Q: What does r2SCAN give for MoWCr₂Ni₂ in Pmma, no. 51 (superlattice, 2/2 stacking)?
A: The atomic volume is 12 A^3/atom.

Task: estimate the OFR2 result for ordered Pd₃Al₀.₅In₀.₅ in R-3m, no. 166 (superlattice, 2/2 stacking).
Answer: atomic volume 15 A^3/atom